DFT results

crystal; system; functional; remark; result
nitrogen substituting for oxygen near the interface of amorphous HfO2 on amorphous In3GaZn2O8; interface 1, depth 6.4 Å into a-In3GaZn2O8, CN(Ga) = 1, CN(In) = 2, CN(Zn) = 1; HSE; "one site in one model; a metastable level; the glass itself may hold the carrier; this method missed its lab check"; "thermodynamic charge-state transition energy (0/-1) measured from the valence band top of amorphous In3GaZn2O8 1.73 eV; E_CBM(a-In3GaZn2O8) − ε(0/-1) 0.53 eV; thermodynamic charge-state transition energy (0/-1) measured from the valence band top of amorphous HfO2 1.89 eV; E_CBM(a-HfO2) − ε(0/-1) 3.67 eV"
interstitial oxygen near the interface between amorphous Al2O3 and the underlying amorphous In3GaZn2O8; depth 2.9 Å in a-Al2O3 from interface 2, q = +2: 2 Al and 1 In neighbours, q = -2: 2 Al and 1 Zn neighbours; HISS; "one site in one model; the defect moves or rebonds away from this site; the same calculation in HSE06 missed its lab check"; thermodynamic charge-state transition energy (+1/0) measured from the valence band top of amorphous In3GaZn2O8 1.39 eV